Relaxed structures from a DFT study of CH3O adsorbed on Mo(321) precovered with 6.3 I per nm²

They can include metastable forms and reference structures, such as a clean host or a free molecule. Learned potentials proposed many of the starting structures, and made any amorphous part.

A slab (CH3I7Mo66O), relaxed in rev-vdW-DF2 with the first 30 atoms held:
78
Lattice="9.9571 0 0 -1.9914 11.1768 0 0 0 25" pbc="T T F"
Mo 0 0 6
Mo 7.966 1.863 6
Mo 5.974 3.726 6
Mo 3.983 5.588 6
Mo 1.991 7.451 6
Mo 0 9.314 6
Mo 2.987 0.532 6.841
Mo 0.996 2.395 6.841
Mo 8.961 4.258 6.841
Mo 6.97 6.121 6.841
Mo 4.978 7.983 6.841
Mo 2.987 9.846 6.841
Mo 5.974 1.065 7.683
Mo 3.983 2.927 7.683
Mo 1.991 4.79 7.683
Mo 0 6.653 7.683
Mo 7.966 8.516 7.683
Mo 5.974 10.379 7.683
Mo 8.961 1.597 8.525
Mo 6.97 3.46 8.525
Mo 4.978 5.322 8.525
Mo 2.987 7.185 8.525
Mo 0.996 9.048 8.525
Mo -0.996 10.911 8.525
Mo 3.983 0.266 9.366
Mo 1.991 2.129 9.366
Mo 0 3.992 9.366
Mo 7.966 5.854 9.366
Mo 5.974 7.717 9.366
Mo 3.983 9.58 9.366
Mo 6.98 0.793 10.199
Mo 4.993 2.664 10.233
Mo 3.01 4.522 10.208
Mo 1.022 6.387 10.21
Mo -0.985 8.242 10.21
Mo 6.991 10.106 10.227
Mo 6.017 5.051 11.035
Mo 2.03 8.766 11.033
Mo 0.032 1.311 11.063
Mo 8.012 3.154 11.075
Mo 4.037 6.906 11.062
Mo 0.042 10.625 11.058
Mo 3.003 1.882 11.891
Mo 1.004 3.701 11.881
Mo -0.969 5.557 11.89
Mo 7.025 7.445 11.898
Mo 4.982 9.291 11.893
Mo 2.989 11.159 11.907
Mo 7.923 0.464 12.739
Mo 5.975 2.367 12.723
Mo 2.087 6.106 12.664
Mo 0.03 7.942 12.727
Mo 4.026 4.206 12.788
Mo 7.992 9.78 12.768
Mo 1.003 1.074 13.452
Mo 7.033 4.812 13.452
Mo 5.028 6.631 13.478
Mo 1.007 10.428 13.456
Mo 8.96 2.886 13.566
Mo 2.969 8.522 13.572
Mo 0.125 5.26 14.233
Mo 1.945 3.588 14.332
Mo 3.877 10.964 14.294
Mo 3.926 1.502 14.386
Mo 7.933 7.206 14.36
Mo 6.029 8.898 14.356
I 9.023 0.449 15.39
O 4.061 9.204 15.435
I 0.761 7.729 15.524
I 4.041 5.126 15.636
I 8.159 4.241 16.035
I 5.67 1.348 16.62
I 2.084 2.071 16.675
C 3.728 8.997 16.822
I 7.05 8.006 16.895
H 3.756 7.919 17.037
H 2.726 9.404 17.017
H 4.458 9.521 17.453

A slab (CH3I7Mo66O), relaxed in rev-vdW-DF2 with the first 30 atoms held:
78
Lattice="9.9571 0 0 -1.9914 11.1768 0 0 0 25" pbc="T T F"
Mo 0 0 6
Mo 7.966 1.863 6
Mo 5.974 3.726 6
Mo 3.983 5.588 6
Mo 1.991 7.451 6
Mo 0 9.314 6
Mo 2.987 0.532 6.841
Mo 0.996 2.395 6.841
Mo 8.961 4.258 6.841
Mo 6.97 6.121 6.841
Mo 4.978 7.983 6.841
Mo 2.987 9.846 6.841
Mo 5.974 1.065 7.683
Mo 3.983 2.927 7.683
Mo 1.991 4.79 7.683
Mo 0 6.653 7.683
Mo 7.966 8.516 7.683
Mo 5.974 10.379 7.683
Mo 8.961 1.597 8.525
Mo 6.97 3.46 8.525
Mo 4.978 5.322 8.525
Mo 2.987 7.185 8.525
Mo 0.996 9.048 8.525
Mo -0.996 10.911 8.525
Mo 3.983 0.266 9.366
Mo 1.991 2.129 9.366
Mo 0 3.992 9.366
Mo 7.966 5.854 9.366
Mo 5.974 7.717 9.366
Mo 3.983 9.58 9.366
Mo 6.979 0.805 10.214
Mo 4.987 2.65 10.218
Mo 3.002 4.524 10.231
Mo 1.012 6.389 10.209
Mo -0.971 8.262 10.211
Mo 7.007 10.118 10.209
Mo 0.047 1.321 11.047
Mo 6.011 5.029 11.039
Mo 7.992 3.18 11.069
Mo 4.021 6.89 11.056
Mo 2.042 8.752 11.077
Mo 0.059 10.64 11.071
Mo 3.01 1.876 11.924
Mo 0.99 3.719 11.879
Mo -0.987 5.598 11.865
Mo 7.014 7.455 11.879
Mo 4.997 9.292 11.864
Mo 3.019 11.17 11.901
Mo 8 0.468 12.707
Mo 3.961 4.174 12.742
Mo 0.048 7.943 12.739
Mo 7.983 9.808 12.724
Mo 5.965 2.342 12.802
Mo 1.989 6.021 12.788
Mo 5.003 6.595 13.441
Mo 0.999 1.114 13.48
Mo 8.963 2.978 13.464
Mo 6.924 4.887 13.471
Mo 3.067 8.59 13.498
Mo 0.993 10.443 13.504
Mo -0.076 5.284 14.267
Mo 7.939 7.188 14.322
Mo 6.012 9.075 14.291
Mo 3.997 10.8 14.284
Mo 3.97 1.564 14.435
Mo 1.945 3.419 14.449
I 9.102 0.329 15.508
I 3.114 6.543 15.48
I 6.506 3.176 15.556
I 0.071 8.694 15.569
O 3.156 2.717 15.942
I 0.219 4.209 16.776
I 6.572 7.72 16.752
I 2.932 11.038 16.792
C 3.334 2.932 17.34
H 4.363 2.67 17.622
H 3.148 3.99 17.575
H 2.63 2.299 17.904

A slab (CH3I7Mo66O), relaxed in rev-vdW-DF2 with the first 30 atoms held:
78
Lattice="9.9571 0 0 -1.9914 11.1768 0 0 0 25" pbc="T T F"
Mo 0 0 6
Mo 7.966 1.863 6
Mo 5.974 3.726 6
Mo 3.983 5.588 6
Mo 1.991 7.451 6
Mo 0 9.314 6
Mo 2.987 0.532 6.841
Mo 0.996 2.395 6.841
Mo 8.961 4.258 6.841
Mo 6.97 6.121 6.841
Mo 4.978 7.983 6.841
Mo 2.987 9.846 6.841
Mo 5.974 1.065 7.683
Mo 3.983 2.927 7.683
Mo 1.991 4.79 7.683
Mo 0 6.653 7.683
Mo 7.966 8.516 7.683
Mo 5.974 10.379 7.683
Mo 8.961 1.597 8.525
Mo 6.97 3.46 8.525
Mo 4.978 5.322 8.525
Mo 2.987 7.185 8.525
Mo 0.996 9.048 8.525
Mo -0.996 10.911 8.525
Mo 3.983 0.266 9.366
Mo 1.991 2.129 9.366
Mo 0 3.992 9.366
Mo 7.966 5.854 9.366
Mo 5.974 7.717 9.366
Mo 3.983 9.58 9.366
Mo 6.991 0.8 10.204
Mo 5.001 2.663 10.217
Mo 3.005 4.516 10.217
Mo 1.024 6.384 10.224
Mo -0.981 8.241 10.196
Mo 6.984 10.122 10.228
Mo 0.037 1.332 11.038
Mo 6.016 5.043 11.039
Mo 8.017 3.172 11.053
Mo 4.03 6.894 11.07
Mo 2.022 8.759 11.065
Mo 0.047 10.611 11.073
Mo 3.005 1.84 11.905
Mo 1.032 3.731 11.91
Mo -0.993 5.566 11.883
Mo 6.975 7.46 11.906
Mo 4.973 9.334 11.879
Mo 2.991 11.156 11.891
Mo 6.048 2.368 12.67
Mo -0.037 7.917 12.732
Mo 7.962 9.826 12.687
Mo 7.995 0.478 12.786
Mo 4.018 4.213 12.77
Mo 2.018 6.05 12.771
Mo 1.036 1.099 13.457
Mo 8.975 2.928 13.488
Mo 7.03 4.819 13.473
Mo 5.006 6.713 13.455
Mo 2.985 8.518 13.465
Mo 0.99 10.341 13.557
Mo 4.068 1.516 14.242
Mo 7.911 7.272 14.312
Mo 3.939 11.006 14.349
Mo 1.893 3.462 14.375
Mo 0.019 5.259 14.395
Mo 5.883 9.002 14.381
I 0.939 7.895 15.453
I 8.033 1.335 15.628
I 4.386 3.963 15.59
O 7.386 8.655 15.764
I 2.121 0.413 16.04
I 7.619 5.306 16.278
I 4.173 9.426 16.693
I 1.009 4.215 16.927
C 7.573 8.775 17.17
H -1.334 8.55 17.414
H 7.34 9.806 17.474
H 6.916 8.076 17.713

A slab (CH3I7Mo66O), relaxed in rev-vdW-DF2 with the first 30 atoms held:
78
Lattice="9.9571 0 0 -1.9914 11.1768 0 0 0 25" pbc="T T F"
Mo 0 0 6
Mo 7.966 1.863 6
Mo 5.974 3.726 6
Mo 3.983 5.588 6
Mo 1.991 7.451 6
Mo 0 9.314 6
Mo 2.987 0.532 6.841
Mo 0.996 2.395 6.841
Mo 8.961 4.258 6.841
Mo 6.97 6.121 6.841
Mo 4.978 7.983 6.841
Mo 2.987 9.846 6.841
Mo 5.974 1.065 7.683
Mo 3.983 2.927 7.683
Mo 1.991 4.79 7.683
Mo 0 6.653 7.683
Mo 7.966 8.516 7.683
Mo 5.974 10.379 7.683
Mo 8.961 1.597 8.525
Mo 6.97 3.46 8.525
Mo 4.978 5.322 8.525
Mo 2.987 7.185 8.525
Mo 0.996 9.048 8.525
Mo -0.996 10.911 8.525
Mo 3.983 0.266 9.366
Mo 1.991 2.129 9.366
Mo 0 3.992 9.366
Mo 7.966 5.854 9.366
Mo 5.974 7.717 9.366
Mo 3.983 9.58 9.366
Mo 7.013 0.79 10.223
Mo 4.998 2.645 10.199
Mo 3.003 4.519 10.213
Mo 0.999 6.398 10.222
Mo -0.984 8.259 10.216
Mo 7.005 10.113 10.223
Mo 4.025 6.888 11.037
Mo 2.013 8.752 11.034
Mo 0.061 1.324 11.064
Mo 8.009 3.189 11.062
Mo 6.011 5.034 11.053
Mo 0.045 10.624 11.085
Mo 3.015 1.869 11.918
Mo 1.015 3.725 11.856
Mo 8.956 5.598 11.914
Mo 6.987 7.444 11.905
Mo 4.997 9.294 11.884
Mo 3.008 11.15 11.876
Mo 8.001 0.485 12.714
Mo 5.982 2.353 12.731
Mo 3.994 4.233 12.704
Mo 1.997 6.034 12.736
Mo 0.041 7.949 12.831
Mo 8.037 9.825 12.765
Mo 3.027 8.479 13.421
Mo 1.009 1.152 13.509
Mo 8.978 2.937 13.466
Mo 4.926 6.592 13.479
Mo 1.113 10.413 13.499
Mo 6.952 4.826 13.553
Mo 3.949 10.915 14.246
Mo 4.007 1.645 14.327
Mo 0.061 5.27 14.292
Mo 7.763 7.199 14.338
Mo 5.978 8.996 14.295
Mo 1.952 3.457 14.417
I 7.113 2.015 15.45
I 7.885 10.68 15.614
O 3.488 3.03 15.743
I 0.187 7.692 15.697
I 4.06 7.722 15.98
I 6.946 5.526 16.405
I 1.99 10.909 16.416
I 0.506 3.937 16.774
C 3.821 3.259 17.107
H 4.889 3.036 17.257
H 3.631 4.314 17.352
H 3.217 2.612 17.763

A slab (CH3I7Mo66O), relaxed in rev-vdW-DF2 with the first 30 atoms held:
78
Lattice="9.9571 0 0 -1.9914 11.1768 0 0 0 25" pbc="T T F"
Mo 0 0 6
Mo 7.966 1.863 6
Mo 5.974 3.726 6
Mo 3.983 5.588 6
Mo 1.991 7.451 6
Mo 0 9.314 6
Mo 2.987 0.532 6.841
Mo 0.996 2.395 6.841
Mo 8.961 4.258 6.841
Mo 6.97 6.121 6.841
Mo 4.978 7.983 6.841
Mo 2.987 9.846 6.841
Mo 5.974 1.065 7.683
Mo 3.983 2.927 7.683
Mo 1.991 4.79 7.683
Mo 0 6.653 7.683
Mo 7.966 8.516 7.683
Mo 5.974 10.379 7.683
Mo 8.961 1.597 8.525
Mo 6.97 3.46 8.525
Mo 4.978 5.322 8.525
Mo 2.987 7.185 8.525
Mo 0.996 9.048 8.525
Mo -0.996 10.911 8.525
Mo 3.983 0.266 9.366
Mo 1.991 2.129 9.366
Mo 0 3.992 9.366
Mo 7.966 5.854 9.366
Mo 5.974 7.717 9.366
Mo 3.983 9.58 9.366
Mo 6.974 0.81 10.221
Mo 4.999 2.656 10.221
Mo 3.017 4.527 10.209
Mo 1.004 6.395 10.209
Mo -0.977 8.248 10.219
Mo 6.997 10.119 10.211
Mo 4.023 6.896 11.043
Mo 0.032 1.316 11.052
Mo 8.006 3.178 11.082
Mo 6.028 5.035 11.053
Mo 2.031 8.767 11.072
Mo 0.05 10.628 11.051
Mo 4.99 9.291 11.846
Mo 5.004 0.01 11.925
Mo 3.02 1.87 11.887
Mo 1.008 3.714 11.862
Mo -0.964 5.599 11.898
Mo 7.006 7.46 11.898
Mo 7.983 0.456 12.732
Mo 3.988 4.174 12.742
Mo 2.012 6.048 12.713
Mo 7.957 9.784 12.73
Mo 5.991 2.361 12.818
Mo 0.011 7.943 12.787
Mo 1.025 1.062 13.441
Mo 4.995 6.657 13.434
Mo 9.013 3.01 13.507
Mo 6.953 4.878 13.486
Mo 3.009 8.559 13.495
Mo 0.95 10.455 13.485
Mo 2.023 3.486 14.299
Mo -0.009 5.219 14.302
Mo 5.946 9.073 14.295
Mo 3.959 10.777 14.29
Mo 7.931 7.184 14.394
Mo 3.917 1.569 14.452
I 3.038 6.322 15.449
I 9.003 0.851 15.459
I 6.081 3.353 15.601
I 0.129 8.898 15.611
O 5.057 0.385 15.894
I 2.454 2.431 16.814
I 6.417 8.102 16.802
I -0.788 5.4 16.88
C 5.06 0.085 17.286
H 3.895 10.569 17.508
H 2.111 10.794 17.569
H 5.193 1.014 17.863
